| formula | space group | case | functional | remark | result |
|---|---|---|---|---|---|
| zinc-blende boron nitride | F-43m | Sb_i diffusion, 1- charge state | DFT-r2SCAN | - | 3D migration barrier 5.57 eV |
| hexagonal Ti5Ge3 | P63/mcm | titanium vacancy hopping, path: the easiest | r2SCAN on a learned potential's paths | - | migration energy 1.71 eV |
| ZrO2 | P42/nmc | F migration by the vacancy mechanism, tetragonal, on O's site, paired with a vacancy of O, charge +3 | DFT-HSE06 | The guest and the vacancy have formal charges of one sign, so they may repel, and be kept together only by the definition | 2D migration barrier in the (0 0 1) plane 0.57 eV; highest transition state energy for dopant hopping 0.15 eV |
| α-quartz germanium dioxide | - | vacancy-mediated sulfur diffusion on the oxygen sublattice, neutral charge state | CCSD(T) embedded in RPA+ | The program warned of excitonic_instability at the lowest form or on the highest hop, so an electronic state may not be the lowest; At the highest saddle the closed shell isn't the lowest electronic state; A doubles amplitude reaches 0.18, so one determinant may be a poor start; this method missed its lab check | migration barrier along [0 0 1] 3.68 eV |
| rhodium | - | C_i diffusion | DFT-r2SCAN | - | 3D migration barrier 1.64 eV |
| cuprite cuprous oxide | Pn-3m | Be_i diffusion, 2+ charge state | DFT-HSE06 | In r2SCAN a form with the displaced host atom further from the guest, or the host further rearranged, lies up to 0.1 eV below the lowest compact form; The lowest form's or the saddle's largest moves, in the smaller cell and then in HSE06, add up to over 0.8 Å, so HSE06's value is less sure | 3D migration barrier 0.39 eV |
| 4H-silicon carbide | - | vacancy-mediated sulfur diffusion on the silicon sublattice, 2- charge state | CCSD(T) embedded in RPA+ | The region's orbitals weren't clearly set apart from the rest in both structures, so the two regions may not be alike; this method missed its lab check | migration energy barrier Em within the (0 0 1) plane 4.73 eV |
| GaP | - | B migration by the interstitial mechanism, zinc-blende, charge -1 | RPA+ on r2SCAN's orbitals | - | 3D migration barrier 0.78 eV |
| corundum alumina | R-3c | He_i diffusion, neutral charge state | DFT-HSE06 | - | 3D migration barrier 2.31 eV |
| fluorite-type calcium fluoride | Fm-3m | vacancy-mediated nickel diffusion on the calcium sublattice, 2- charge state, unpaired electrons: 2 | DFT-HSE06 | - | 3D migration barrier 1.51 eV; highest transition state energy for dopant hopping 1.40 eV |
| magnesium oxide | - | Ti_i diffusion, 2+ charge state, unpaired electrons: 2 | RPA+ on HSE06's orbitals | In r2SCAN a form with the displaced host atom further from the guest, or the host further rearranged, lies up to 0.2 eV below the lowest compact form; this method missed its lab check | 3D migration barrier 0.99 eV |
| gallium arsenide | - | Mg_i diffusion, 2+ charge state | DFT-r2SCAN | - | 3D migration barrier 0.85 eV |
| Si2N2O | - | Cl migration by the interstitial mechanism, orthorhombic, charge -1 | RPA+ on HSE06's orbitals | this method missed its lab check | migration barrier along [0 0 1] 0.62 eV |
| tetragonal Ni3InAl2 | P4/mmm | indium vacancy hopping, path: the easiest | r2SCAN on a learned potential's paths | - | migration energy 0.44 eV |
| polar orthorhombic hafnium oxide | - | vacancy-mediated strontium diffusion on the hafnium sublattice, 6- charge state | DFT-r2SCAN | this method missed its lab check | migration barrier along [0 0 1] 2.81 eV |
| rutile titanium dioxide | - | Mn_i diffusion, 3+ charge state, unpaired electrons: 4 | DFT-r2SCAN | this method missed its lab check | migration barrier along [0 0 1] 0.57 eV |
| bixbyite indium oxide | - | Ga_i diffusion, 3+ charge state | DFT-HSE06 | this method missed its lab check | 3D migration barrier 1.15 eV |
| aluminum nitride | - | B_i diffusion, 3+ charge state | DFT-HSE06 | this method missed its lab check | migration energy barrier Em within the (0 0 1) plane 1.13 eV |
| HfGa2-type TiAl2 | - | aluminum vacancy hopping, path: the easiest | r2SCAN on a learned potential's paths | - | migration energy 1.06 eV |
| tetragonal strontium titanate | - | vacancy-mediated chlorine diffusion on the oxygen sublattice, 3+ charge state | RPA+ on r2SCAN's orbitals | The guest and the vacancy have formal charges of one sign, so they may repel, and be kept together only by the definition; this method missed its lab check | 3D migration barrier 0.62 eV |
| CdBeS2 | Pmc21 | Be migration by the vacancy mechanism, charge: 2, path: the easiest | r2SCAN on a learned potential's paths | - | migration energy 1.30 eV |
| diamond-cubic carbon | - | Li_i diffusion, 1+ charge state | DFT-r2SCAN | - | 3D migration barrier 1.90 eV |
| germanium | - | Zr_i diffusion, 2+ charge state, unpaired electrons: 2 | DFT-r2SCAN | - | 3D migration barrier 1.58 eV |
| ordered zinc-blende In0.5Ga0.5As | - | Br_i diffusion, 1- charge state | DFT-r2SCAN | not checked against measurements | migration energy barrier Em within the (0 0 1) plane 0.98 eV |